When K2NiO7V2 (No. 3) is calculated with r²SCAN, the net magnetic moment μ is 0.17 μB/atom.